Relaxed structures from a DFT study of B on Te's site in BiSbTe3 (P2/m)

They can include metastable forms and reference structures, such as a clean host or a free molecule. Learned potentials proposed many of the starting structures, and made any amorphous part.

A periodic cell (BBi20Sb20Te59, charge -3), relaxed in r2SCAN+rVV10:
100
Lattice="10.0357 4.3389 -10.3972 -2.5098 13.0166 10.3928 12.5419 4.3389 10.384" pbc="T T T"
Sb 9.233 6.535 -8.002
B 11.229 6.522 -7.115
Te 7.628 4.253 -6.663
Te 6.35 6.534 -3.791
Te 13.846 6.535 -3.793
Te 10.006 8.662 -3.752
Te 10.005 4.398 -3.746
Sb 16.291 6.538 -2.052
Bi 12.578 8.738 -2.07
Sb 8.777 10.851 -2.074
Bi 5.012 4.327 -2.022
Sb 8.776 6.535 -2.044
Te 3.78 2.183 -0.053
Te 7.543 4.349 -0.047
Te 3.75 6.474 -0.038
Te 11.297 6.52 -0.02
Te 7.535 8.665 -0.023
Te 15.066 8.694 -0.005
Te 11.287 10.86 -0.003
Te 7.531 12.987 -0.026
Sb 13.824 10.88 1.941
Bi 10.038 4.353 1.988
Sb 6.245 6.455 1.964
Sb 13.829 6.522 1.952
Bi 2.484 8.595 2.008
Bi 10.018 8.685 2
Bi 17.627 8.704 2.009
Sb 6.288 10.813 1.962
Bi 17.607 13.029 2.005
Bi 10.017 13.098 1.996
Sb 6.269 15.185 1.992
Sb 13.77 15.267 1.952
Bi 2.271 4.016 2.315
Bi 9.79 17.705 2.298
Te 12.616 8.685 3.644
Te 12.614 13.058 3.638
Te 5.091 4.288 3.69
Te 8.695 6.492 3.711
Te 16.259 6.518 3.709
Te 5.061 8.625 3.654
Te 8.713 10.858 3.716
Te 16.269 10.873 3.714
Te 5.076 12.959 3.65
Te 20.148 13.103 3.726
Te 16.241 15.2 3.684
Te 12.612 17.41 3.675
Te 1.125 6.475 3.769
Te 8.652 15.212 3.756
Te 3.826 6.544 6.642
Te 11.352 6.508 6.61
Te 3.818 10.849 6.617
Te 11.361 10.862 6.609
Te 3.823 15.185 6.621
Te 11.366 15.213 6.608
Te 18.872 15.194 6.624
Te 7.447 4.37 6.685
Te -0.053 8.667 6.676
Te 7.443 8.685 6.675
Te 14.976 8.686 6.677
Te 7.459 13.028 6.664
Te 15.003 13.071 6.654
Te 14.997 17.391 6.671
Bi 10.049 13.024 8.323
Sb 6.267 15.212 8.343
Sb 13.812 15.179 8.349
Bi 17.58 17.339 8.331
Bi 10.054 17.384 8.339
Bi 10.051 4.34 8.375
Sb 6.318 6.537 8.439
Sb 13.776 6.498 8.389
Bi 2.484 8.737 8.389
Bi 10.059 8.679 8.354
Sb 6.244 10.845 8.353
Sb 13.769 10.802 8.422
Sb -1.276 10.878 8.44
Bi 2.496 13.042 8.381
Bi 17.526 12.955 8.376
Te 12.546 8.727 10.292
Te 8.779 10.868 10.347
Te 5.035 13.039 10.342
Te 12.543 13.032 10.347
Te 8.799 6.523 10.353
Te 5.028 8.701 10.387
Te 1.223 10.886 10.381
Te 8.787 15.202 10.351
Te 16.297 15.171 10.376
Te 12.544 17.371 10.368
Te 16.281 19.526 10.373
Sb 11.299 15.192 12.344
Sb 11.29 10.843 12.382
Bi 7.512 13.036 12.388
Sb 3.757 15.199 12.378
Bi 15.032 17.334 12.393
Te 10.094 13.029 14.038
Te 10.104 17.35 14.045
Te 13.728 15.143 14.102
Te 6.218 15.193 14.105
Te 8.847 15.192 17.028
Te 12.468 17.358 17.075
Te 10.024 17.309 20.705

A periodic cell (BBi10Sb10Te29, charge -1), relaxed in r2SCAN+rVV10 with forces of up to 0.11 eV/Å left:
50
Lattice="-7.5259 8.6777 0.0044 5.0161 4.3389 10.3884 2.5098 8.6777 -10.3928" pbc="T T T"
Bi -2.453 13.059 -8.368
Sb 1.516 10.901 -8.259
Te 0.193 8.686 -6.684
Te 0.159 13.024 -6.682
Te -3.794 15.208 -6.599
Te -1.209 6.536 -3.782
Te 2.489 8.754 -3.752
Te -1.186 10.846 -3.769
Te 2.496 12.952 -3.76
Te -1.217 15.172 -3.784
Te -5.095 13.027 -3.705
Sb 1.284 10.825 -2.05
Bi 5.074 13 -2.057
Sb 1.244 6.512 -2.045
Bi -2.502 8.698 -2
Sb -6.299 10.857 -2.016
Bi -2.476 13.028 -2.02
Sb 1.328 15.171 -2.009
Bi -2.48 17.29 -1.998
Te 0.029 4.405 -0.065
Te 3.733 15.192 -0.074
Te -3.742 6.513 -0.04
Te 0.024 8.68 -0.013
Te 3.793 10.833 0.01
Te -3.763 10.866 -0.016
Te 0.024 13.023 0.004
Te -3.731 15.192 -0.046
Te 0.056 17.323 -0.022
Sb -1.244 15.173 1.945
Sb -1.269 6.581 1.984
Bi 2.51 8.661 2.018
Sb -1.247 10.874 1.958
Sb 6.323 10.864 1.998
Bi 2.57 13.062 2.013
Bi 2.359 4.209 2.226
Bi -5.164 8.893 2.186
B 1.174 2.209 2.923
Te -2.445 8.711 3.692
Te 5.118 8.667 3.675
Te 1.223 10.856 3.72
Te -2.434 12.963 3.693
Te 1.233 15.201 3.73
Te 1.184 6.505 3.813
Te 3.82 6.508 6.605
Te -3.706 10.834 6.621
Te -0.065 8.646 6.654
Te -0.062 13.053 6.683
Bi 2.503 8.707 8.382
Sb -1.257 10.854 8.361
Te -2.454 12.949 10.335

A periodic cell (BBi10Sb10Te29, charge -1), relaxed in r2SCAN+rVV10 with forces of up to 0.11 eV/Å left:
50
Lattice="-7.5259 8.6777 0.0044 5.0161 4.3389 10.3884 2.5098 8.6777 -10.3928" pbc="T T T"
Sb 2 10.862 -8.687
Bi -2.433 13.058 -8.257
Te 0.143 8.66 -6.697
Te 0.133 13.019 -6.677
Te -3.913 15.109 -6.476
Te -1.273 6.582 -3.722
Te 2.438 8.754 -3.699
Te -1.227 10.845 -3.737
Te 2.416 12.946 -3.726
Te -5.162 13.015 -3.664
Te -1.291 15.126 -3.699
Sb 1.281 6.609 -2.054
Sb -6.398 10.848 -2.056
Bi 5.008 12.979 -2.067
Bi -2.536 8.672 -1.982
Sb 1.226 10.837 -1.955
Bi -2.507 13.026 -1.987
Sb 1.3 15.15 -1.903
Bi -2.464 17.321 -1.933
Te -0.015 4.396 -0.109
Te -3.759 6.446 -0.047
Te 3.786 6.574 -0.041
Te -0.024 8.688 0.003
Te -0.037 12.99 0.041
Te 3.724 15.177 -0.036
Te 0.044 17.334 -0.007
Te -0.024 21.555 -0.03
Te 3.734 10.829 0.053
Te -4.147 10.865 0.256
Sb -1.302 10.872 2.031
Sb -1.215 15.223 1.986
Sb -1.299 6.516 2.135
Bi 2.437 8.667 2.061
Sb 6.236 10.851 2.109
Bi 2.615 13.056 2.071
B 1.766 2.204 2.206
Bi -5.05 8.603 2.217
Bi 2.522 4.464 2.295
Te 5.037 8.619 3.728
Te 1.14 10.869 3.739
Te -2.453 8.668 3.766
Te -2.379 13.017 3.763
Te 1.239 15.19 3.782
Te 1.097 6.568 3.964
Te 3.711 6.493 6.569
Te -3.731 10.823 6.606
Te -0.129 8.602 6.678
Te -0.085 13.041 6.702
Sb -1.255 10.793 8.299
Bi 2.467 8.701 8.433

A periodic cell (BBi10Sb10Te29, charge -2, atomic moments summing to 0.5 μB), relaxed in r2SCAN+rVV10:
50
Lattice="-7.5259 8.6777 0.0044 5.0161 4.3389 10.3884 2.5098 8.6777 -10.3928" pbc="T T T"
Bi -2.452 13.058 -8.358
Sb 1.596 10.89 -8.108
Te 0.173 8.652 -6.66
Te 0.148 13.044 -6.638
Te -3.794 15.211 -6.607
Te -1.2 6.503 -3.751
Te -1.182 10.834 -3.76
Te -1.206 15.176 -3.77
Te 2.495 8.747 -3.749
Te -5.092 13.005 -3.686
Te 2.488 12.968 -3.745
Sb 1.301 10.81 -2.055
Sb 1.235 6.476 -1.986
Bi -2.499 8.685 -1.982
Sb -6.294 10.848 -1.997
Bi -2.472 13.017 -2
Bi 5.082 12.996 -2.031
Sb 1.354 15.17 -1.995
Bi -2.49 17.274 -1.996
Te 0.033 4.394 -0.066
Te -3.745 6.517 -0.021
Te 0.038 8.667 -0.005
Te 3.787 10.825 0.019
Te -3.731 10.857 -0.017
Te 0.039 13.009 0.017
Te -3.727 15.173 -0.032
Te 3.75 15.187 -0.045
Te 0.053 17.328 0.002
Sb -1.268 6.578 2.02
Bi 2.522 8.634 2.036
Sb -1.239 10.873 1.98
Sb 6.333 10.853 1.994
Bi 2.582 13.047 2.022
Sb -1.242 15.144 1.952
Bi -5.211 8.976 2.243
Bi 2.313 4.103 2.26
B 1.174 2.198 3.104
Te 5.13 8.638 3.684
Te -2.437 8.722 3.709
Te 1.254 10.843 3.734
Te -2.411 12.96 3.694
Te 1.245 15.192 3.734
Te 1.187 6.48 3.799
Te 3.821 6.503 6.627
Te -3.697 10.834 6.645
Te -0.061 8.648 6.677
Te -0.05 13.034 6.703
Bi 2.496 8.713 8.42
Sb -1.264 10.854 8.404
Te -2.48 12.95 10.345

A periodic cell (BBi20Sb20Te59, charge -2, atomic moments summing to 0.5 μB), relaxed in r2SCAN+rVV10:
100
Lattice="10.0357 4.3389 -10.3972 -2.5098 13.0166 10.3928 12.5419 4.3389 10.384" pbc="T T T"
B 11.204 6.509 -7.261
Te 7.653 4.325 -6.655
Te 6.351 6.511 -3.773
Te 13.85 6.515 -3.776
Te 10.004 4.378 -3.727
Te 10.002 8.633 -3.728
Bi 12.584 8.728 -2.065
Sb 8.769 10.85 -2.068
Bi 5.006 4.326 -2.018
Sb 8.774 6.516 -2.026
Sb 16.306 6.522 -2.042
Te 3.769 2.17 -0.052
Te 7.524 4.337 -0.021
Te 3.748 6.487 -0.038
Te 11.302 6.517 0
Te 7.527 8.663 0
Te 15.075 8.688 0.003
Te 11.291 10.86 0.006
Te 7.535 13 -0.017
Bi 10.023 4.349 2
Sb 6.233 6.47 1.982
Sb 13.827 6.518 1.969
Bi 2.487 8.608 2.027
Bi 10.016 8.682 2.017
Bi 17.615 8.704 2.012
Sb 6.29 10.826 1.976
Sb 13.816 10.865 1.96
Bi 17.597 13.004 2.009
Bi 10.026 13.083 2.013
Sb 6.298 15.195 1.998
Sb 13.768 15.235 1.974
Bi 2.309 4.072 2.246
Bi 9.836 17.627 2.237
Sb 21.667 10.843 2.277
Te 5.047 4.297 3.706
Te 8.689 6.505 3.732
Te 16.265 6.527 3.727
Te 5.07 8.658 3.677
Te 12.618 8.695 3.666
Te 8.718 10.87 3.734
Te 16.263 10.864 3.735
Te 5.093 13.013 3.672
Te 20.186 13.04 3.717
Te 12.611 13.054 3.667
Te 16.238 15.194 3.708
Te 12.575 17.41 3.696
Te 1.152 6.469 3.786
Te 8.689 15.228 3.785
Te 3.822 6.52 6.628
Te 11.352 6.502 6.607
Te 3.825 10.842 6.615
Te 11.364 10.849 6.613
Te 3.831 15.185 6.618
Te 11.362 15.199 6.613
Te 18.879 15.174 6.617
Te 7.455 4.34 6.688
Te -0.06 8.658 6.679
Te 7.454 8.67 6.68
Te 14.984 8.676 6.673
Te 7.462 13.02 6.67
Te 15 13.037 6.669
Te 14.995 17.358 6.674
Bi 10.054 13.013 8.332
Bi 17.586 17.34 8.33
Bi 10.058 4.345 8.365
Sb 6.312 6.528 8.434
Sb 13.786 6.507 8.375
Bi 2.492 8.721 8.378
Bi 10.061 8.673 8.356
Sb 6.249 10.848 8.358
Sb 13.779 10.808 8.425
Sb -1.264 10.876 8.434
Bi 2.497 13.033 8.377
Bi 17.533 12.954 8.389
Sb 6.256 15.203 8.352
Sb 13.806 15.168 8.359
Bi 10.057 17.374 8.355
Te 8.773 6.519 10.334
Te 12.549 8.708 10.313
Te 5.031 8.7 10.393
Te 1.25 10.864 10.361
Te 8.784 10.851 10.364
Te 5.026 13.034 10.355
Te 12.545 13.018 10.363
Te 8.783 15.192 10.367
Te 16.3 15.17 10.385
Te 12.55 17.362 10.386
Te 16.306 19.524 10.379
Sb 11.306 10.834 12.382
Bi 7.508 13.018 12.395
Sb 3.742 15.196 12.385
Sb 11.3 15.187 12.358
Bi 15.044 17.344 12.406
Te 10.097 13.02 14.055
Te 6.198 15.19 14.119
Te 13.733 15.164 14.12
Te 10.102 17.359 14.057
Te 8.851 15.18 17.024
Te 12.475 17.348 17.071
Te 10.04 17.324 20.716

A periodic cell (BBi10Sb10Te29, charge -1), relaxed in HSE06:
50
Lattice="-7.5259 8.6777 0.0044 5.0161 4.3389 10.3884 2.5098 8.6777 -10.3928" pbc="T T T"
Bi -2.408 13.07 -8.289
Sb 1.476 10.954 -8.076
Te 0.086 8.657 -6.641
Te 0.118 13.052 -6.633
Te -3.788 15.227 -6.571
Te 3.091 12.052 -4.823
Te 2.445 8.344 -3.825
Te -1.206 10.823 -3.808
Te -1.252 15.2 -3.656
Te -1.256 6.515 -3.646
Te -5.112 13.02 -3.626
Sb 1.466 10.765 -2.791
Sb -6.302 10.877 -1.98
Bi 5.204 12.974 -2.003
Bi -2.55 17.237 -1.951
Sb 1.161 6.405 -1.917
Bi -2.478 8.714 -1.882
Bi -2.519 13.013 -1.904
Sb 1.251 15.376 -1.794
Te 0.053 17.292 -0.086
Te -0.035 21.652 -0.078
Te 0.015 8.687 0.031
Te -3.746 15.16 -0.032
Te 3.684 15.208 0.021
Te -0.022 4.348 0.06
Te -3.751 6.586 0.053
Te -3.808 10.888 0.052
Te 3.817 10.856 0.094
Te -0.016 13.009 0.091
Sb -1.286 6.693 1.918
Sb -1.316 10.903 1.992
Bi 2.498 13.04 1.997
Sb -1.244 15.067 1.954
Bi 2.52 8.702 2.099
Sb 6.167 10.903 2.115
Bi 2.212 4.155 2.343
Bi -5.342 9.13 2.582
B 0.971 2.38 3.558
Te -2.517 8.745 3.712
Te 5.087 8.687 3.728
Te 1.175 10.848 3.721
Te -2.453 12.981 3.688
Te 1.195 15.196 3.698
Te 1.158 6.577 3.785
Te 3.823 6.549 6.697
Te -3.592 10.841 6.748
Te -0.072 8.688 6.761
Te -0.039 13.096 6.76
Sb -1.203 10.933 8.38
Bi 2.461 8.746 8.495

A periodic cell (BBi10Sb10Te29, charge -2, net moment 1 μB), relaxed in HSE06 with forces of up to 0.13 eV/Å left:
50
Lattice="-7.5259 8.6777 0.0044 5.0161 4.3389 10.3884 2.5098 8.6777 -10.3928" pbc="T T T"
Bi -2.452 13.084 -8.305
Sb 1.437 10.916 -8.072
Te 0.122 8.668 -6.669
Te 0.088 13.08 -6.657
Te -3.828 15.237 -6.615
Te 3.06 12.057 -4.855
Te 2.468 8.393 -3.798
Te -1.206 10.854 -3.802
Te -1.258 6.529 -3.653
Te -5.107 13.044 -3.609
Te -1.219 15.194 -3.644
Sb 1.484 10.8 -2.761
Sb -6.294 10.889 -1.98
Bi 5.143 13.02 -1.968
Sb 1.363 15.17 -1.998
Sb 1.177 6.437 -1.905
Bi -2.497 8.716 -1.896
Bi -2.478 13.009 -1.889
Bi -2.483 17.245 -1.904
Te -0.028 4.377 0.043
Te 0.006 8.71 0.012
Te -3.812 10.888 0.048
Te 3.792 10.859 0.05
Te 7.471 13.016 -0.048
Te -3.758 15.166 -0.008
Te 3.685 15.204 0
Te 0.005 17.34 0.026
Te -3.758 6.602 0.06
Te -0.004 13.019 0.077
Sb -1.314 6.681 1.936
Sb 6.23 10.785 1.932
Sb -1.239 15.094 1.935
Sb -1.303 10.919 1.989
Bi 2.566 13.05 2.032
Bi 2.51 8.684 2.085
Bi 2.193 4.152 2.318
Bi -5.364 9.125 2.544
B 0.95 2.369 3.523
Te 5.097 8.672 3.678
Te -2.534 8.759 3.701
Te 1.185 10.864 3.717
Te -2.474 12.981 3.674
Te 1.201 15.202 3.698
Te 1.154 6.575 3.783
Te 3.806 6.557 6.708
Te -0.091 8.675 6.765
Te -3.632 10.86 6.776
Te -0.079 13.073 6.793
Sb -1.263 10.863 8.43
Bi 2.456 8.747 8.489

A periodic cell (BBi10Sb10Te29, charge -3), relaxed in HSE06:
50
Lattice="-7.5259 8.6777 0.0044 5.0161 4.3389 10.3884 2.5098 8.6777 -10.3928" pbc="T T T"
Te 2.451 8.724 -10.351
Bi -2.47 13.135 -8.232
Sb 1.392 10.868 -8.14
Te 0.127 8.697 -6.654
Te 0.088 13.086 -6.635
Te -3.852 15.234 -6.606
Te 3.083 12.015 -4.979
Te 2.491 8.399 -3.753
Te -1.202 10.864 -3.778
Te -1.229 6.544 -3.65
Te -5.098 13.021 -3.573
Te -1.15 15.189 -3.633
Te -1.184 19.582 -3.558
Sb 1.508 10.846 -2.8
Sb 1.635 14.968 -2.076
Bi 4.849 13.155 -1.97
Sb 1.208 6.428 -1.885
Bi -2.498 8.72 -1.871
Sb -6.332 10.851 -1.926
Bi -2.421 13.036 -1.894
Bi -2.419 17.242 -1.913
Te -0.026 4.378 0.048
Te 0.008 8.71 0.04
Te -3.743 15.164 0.009
Te 3.697 15.242 0.022
Te -3.759 6.615 0.09
Te -3.782 10.893 0.064
Te 3.772 10.868 0.059
Te 0.032 13.005 0.08
Te 0.001 17.366 0.066
Sb 6.247 10.742 1.847
Sb -1.225 15.073 1.938
Sb -1.332 6.708 1.969
Sb -1.295 10.901 1.994
Bi 2.515 8.667 2.103
Bi 2.577 13.031 2.082
Bi 2.178 4.128 2.284
Bi -5.404 9.085 2.444
B 0.901 2.324 3.427
Te 5.114 8.668 3.666
Te -2.491 8.768 3.724
Te 1.219 10.86 3.748
Te -2.472 12.982 3.685
Te 1.189 15.204 3.732
Te 1.173 6.56 3.79
Te 3.771 6.567 6.75
Te -0.07 8.666 6.792
Te -0.087 13.063 6.816
Bi 2.47 8.793 8.488
Sb -1.314 10.846 8.457

A periodic cell (BBi10Sb10Te29, charge -1), relaxed in DD-RSH-CAM:
50
Lattice="-7.5259 8.6777 0.0044 5.0161 4.3389 10.3884 2.5098 8.6777 -10.3928" pbc="T T T"
Bi -2.411 13.072 -8.293
Sb 1.482 10.952 -8.071
Te 0.091 8.657 -6.61
Te 0.127 13.074 -6.62
Te -3.783 15.226 -6.543
Te 3.063 12.064 -4.812
Te 2.444 8.367 -3.835
Te -1.209 10.838 -3.829
Te -1.261 6.521 -3.683
Te -5.115 13.028 -3.653
Te -1.251 15.197 -3.676
Sb 1.456 10.763 -2.717
Sb -6.304 10.877 -1.981
Bi 5.175 12.969 -2.035
Bi -2.547 17.253 -1.956
Sb 1.168 6.419 -1.927
Bi -2.488 8.708 -1.906
Bi -2.525 13.004 -1.916
Sb 1.235 15.369 -1.793
Te 0.049 17.294 -0.066
Te -0.031 21.653 -0.064
Te 0.028 8.709 0.003
Te -3.758 15.16 -0.018
Te 3.706 15.2 0.028
Te -0.02 4.342 0.051
Te -3.758 6.593 0.056
Te -3.816 10.881 0.052
Te 3.82 10.855 0.071
Te -0.012 13.007 0.079
Sb -1.279 6.677 1.939
Sb -1.309 10.894 1.995
Bi 2.5 13.034 2.012
Sb -1.257 15.083 1.964
Bi 2.522 8.696 2.085
Sb 6.188 10.91 2.122
Bi 2.234 4.162 2.342
Bi -5.333 9.123 2.577
B 0.987 2.38 3.568
Te -2.507 8.731 3.734
Te 5.1 8.667 3.742
Te 1.18 10.847 3.742
Te -2.457 12.975 3.705
Te 1.203 15.194 3.717
Te 1.169 6.584 3.81
Te 3.809 6.549 6.665
Te -0.081 8.679 6.74
Te -3.604 10.835 6.721
Te -0.051 13.092 6.742
Sb -1.206 10.919 8.388
Bi 2.457 8.737 8.476

A periodic cell (BBi10Sb10Te29, charge -2, net moment 1 μB), relaxed in DD-RSH-CAM:
50
Lattice="-7.5259 8.6777 0.0044 5.0161 4.3389 10.3884 2.5098 8.6777 -10.3928" pbc="T T T"
Bi -2.451 13.081 -8.301
Sb 1.437 10.909 -8.084
Te 0.127 8.661 -6.649
Te 0.097 13.084 -6.642
Te -3.819 15.232 -6.586
Te 3.058 12.072 -4.857
Te 2.466 8.404 -3.803
Te -1.208 10.862 -3.82
Te -1.262 6.533 -3.688
Te -1.209 15.193 -3.667
Te -5.106 13.044 -3.634
Sb 1.474 10.812 -2.718
Sb -6.303 10.888 -1.979
Bi 5.099 13.026 -1.997
Sb 1.368 15.147 -2.006
Sb 1.178 6.442 -1.912
Bi -2.5 8.714 -1.913
Bi -2.483 13.007 -1.903
Bi -2.485 17.256 -1.916
Te -0.031 4.373 0.042
Te 0.014 8.719 0.006
Te -3.814 10.888 0.047
Te 3.792 10.858 0.048
Te 7.474 13.021 -0.042
Te -3.765 15.166 0
Te 3.696 15.207 0.007
Te 0.02 17.326 0.017
Te -3.769 6.609 0.063
Te 0.004 13.008 0.073
Sb -1.309 6.675 1.944
Sb 6.246 10.789 1.938
Sb -1.241 15.099 1.939
Sb -1.301 10.909 1.992
Bi 2.558 13.047 2.044
Bi 2.514 8.684 2.093
Bi 2.21 4.156 2.32
Bi -5.359 9.121 2.542
B 0.951 2.371 3.531
Te 5.109 8.665 3.701
Te -2.521 8.753 3.73
Te 1.186 10.865 3.748
Te -2.476 12.979 3.695
Te 1.199 15.2 3.727
Te 1.161 6.58 3.808
Te 3.792 6.561 6.681
Te -0.098 8.665 6.741
Te -3.645 10.859 6.759
Te -0.082 13.075 6.769
Sb -1.263 10.865 8.431
Bi 2.452 8.748 8.474

A periodic cell (BBi10Sb10Te29, charge -3), relaxed in DD-RSH-CAM:
50
Lattice="-7.5259 8.6777 0.0044 5.0161 4.3389 10.3884 2.5098 8.6777 -10.3928" pbc="T T T"
Te 2.451 8.728 -10.352
Bi -2.46 13.125 -8.243
Sb 1.409 10.868 -8.147
Te 0.133 8.682 -6.64
Te 0.1 13.085 -6.625
Te -3.841 15.241 -6.58
Te 3.062 12.019 -4.969
Te -1.202 10.874 -3.803
Te -1.24 6.546 -3.679
Te 2.491 8.426 -3.749
Te -1.145 15.186 -3.651
Te -5.098 13.035 -3.597
Sb 1.502 10.871 -2.718
Sb 1.584 14.961 -2.09
Bi 4.846 13.131 -2.001
Sb 1.208 6.448 -1.893
Bi -2.503 8.719 -1.901
Sb -6.336 10.86 -1.931
Bi -2.441 13.026 -1.907
Bi -2.423 17.259 -1.91
Te 0.013 8.718 0.027
Te 3.781 10.867 0.048
Te -3.751 15.165 0.022
Te 3.703 15.232 0.024
Te -0.036 4.376 0.05
Te -3.771 6.619 0.091
Te -3.787 10.892 0.058
Te 0.035 13.001 0.073
Te 0.016 17.356 0.07
Sb 6.269 10.76 1.878
Sb -1.229 15.094 1.949
Sb -1.323 6.683 1.983
Sb -1.29 10.896 1.999
Bi 2.516 8.67 2.104
Bi 2.57 13.03 2.083
Bi 2.202 4.136 2.288
Bi -5.379 9.077 2.442
B 0.922 2.322 3.432
Te 5.127 8.658 3.688
Te -2.49 8.762 3.746
Te -2.48 12.979 3.698
Te 1.177 6.561 3.816
Te 1.214 10.862 3.771
Te 1.203 15.198 3.752
Te 3.756 6.566 6.719
Te -0.08 8.656 6.761
Te -3.707 10.904 6.806
Te -0.099 13.064 6.8
Bi 2.458 8.777 8.477
Sb -1.31 10.834 8.456
